Calculated properties

1. ordered In0.5Al0.5N (space group R3m), +1% biaxial strain in the (0001) plane, other dimensions held: PET-MAD-S 1.6 (machine-learned potential) energy relative to the unstrained structure 3.165 meV/atom, mean in-plane stress (negative in compression) 3.843 GPa
2. zinc-blende BP (space group F-43m): PBEsol average electron effective mass 0.31 mₑ [experiment: electron mass = 0.67 m_e (zincblende, 300 K)]
3. ordered Si0.5Sn0.5 (space group P-6m2), -2.4% biaxial strain in the (0001) plane: r²SCAN energy relative to the unstrained structure 16.17 meV/atom, mean in-plane stress (negative in compression) -4.138 GPa
4. diamond (carbon), +2% biaxial strain in the (001) plane, other dimensions held: GW (G0W0@PBE) calculated lowest direct band-gap energy E_dir 6.882 eV [experiment: unstrained C (diamond, Fd-3m): smallest direct gap = 7.3 eV (Γ25'v to Γ15c)]
5. fluorite-type CoSi2 (space group Fm-3m), +2% uniaxial strain along [110], other dimensions held: LDA density of states within about 0.2 eV of the Fermi energy 0.343 states/eV per atom, average Fermi velocity 7.385 10⁵ m/s, energy relative to the unstrained structure 4.847 meV/atom, uniaxial normal stress (compression negative) 6.266 GPa
6. half-Heusler ZrNiSn (space group F-43m): PW91 (remark: without LO-TO splitting) top zone-centre optical mode 220 cm^-1
7. hexagonal close-packed technetium: PBEsol calculated density 11.63 g/cm3, nearest-neighbor distance averaged over all atoms 2.685 angstrom, a 2.722 angstrom, unit-cell edge length c 4.355 angstrom, average of the 12 shortest interatomic distances from the Tc site 2.704 angstrom [experiment: density = 11.5 g/cm³ (at STP), a = 2.74, c = 4.4 Å (cph)]
8. scheelite-type CaMoO4 (space group I41/a): PBEsol B0 82 GPa [experiment: bulk modulus = 83 GPa]
9. ordered Ta0.5Nb0.5Mo (space group P4/mmm): rev-vdW-DF2 E_form -0.16 eV per atom
10. rhombohedral BaTiO3 (space group R3m), +3% uniaxial strain along [0001], other dimensions held: HSE06 calculated lowest direct band-gap energy E_dir 4.389 eV [experiment: unstrained BaTiO3 (tetragonal, P4mm): smallest direct gap = 3.13 eV (single crystal, 298 K, from k^2 extrapolation, optical absorption edge)]
11. half-Heusler yttrium platinum antimonide: PET-OMAD-S (machine-learned potential) (remark: without LO-TO splitting) top zone-centre optical mode 185 cm^-1
12. MgZnO2 (space group R3m), +0.75% biaxial strain in the (0001) plane: PBEsol lattice strain Δd/d0 of the (0001) planes -0.567 %
13. NaSrP (space group P-62m): PET-MAD-S 1.6 (machine-learned potential) average κL at 300 K 3.011 W/m-K, phonon thermal conductivity perpendicular to the c-axis at 300 K 2.756 W/m-K, c-axis lattice thermal conductivity at 300 K 3.523 W/m-K, mean κ_lat of the monoisotopic crystal at T = 300 K 3.015 W/m-K
14. scheelite strontium tungstate: PBEsol average electron effective mass 2.92 mₑ
15. CaCu5 (space group P6/mmm): PBEsol calculated density 6.836 g/cm3, nearest-neighbor distance averaged over all atoms 2.535 angstrom, a 5.021 angstrom, unit-cell edge length c 3.981 angstrom, average of the 18 shortest interatomic distances from the Ca site 3.102 angstrom [experiment: a = 5.09 Å (hP6)]
16. TaC (space group P-6m2), on the lattice of WC: PBEsol density of states within about 0.2 eV of the Fermi energy 0.682 states/eV per atom, average Fermi velocity 4.340 10⁵ m/s
17. B3 beryllium sulphide, at 6 GPa: r²SCAN+D3(BJ) harmonic mean of the directional hole effective masses 0.453 mₑ
18. Li8SO3 (space group Pm-3m): LDA (remark: doubtful: the cell and its end members may not have kept one structure) E_mix (ref. Li2O and Li2S, both Fm-3m) 120.0 meV/atom
19. TiTa2 (space group Cmcm): PET-OMAD-S (machine-learned potential) E_form 0.05 eV per atom
20. TiTa2NbC4 (space group I-4m2): LDA (remark: doubtful: it includes the strain energy of another functional's geometry) E_form -0.75 eV per atom
21. WSi3C4 (space group P3m1): LDA volume 10.8 Å³/atom
22. ordered Zn0.5Cd0.5Te (space group P-4m2): PBEsol calculated density 5.805 g/cm3, nearest-neighbor distance averaged over all atoms 2.685 angstrom, a 4.429 angstrom, unit-cell edge length c 6.316 angstrom, average of the 4 shortest interatomic distances from the Zn site 2.648 angstrom
23. CuAl2-type CuIn2: MACE-MPA-0 (machine-learned potential) E_form 0.00 eV per atom
24. rock-salt zirconium mononitride (space group Fm-3m), -1% biaxial strain in the (001) plane: r²SCAN (remark: without LO-TO splitting) top zone-centre optical mode 515 cm^-1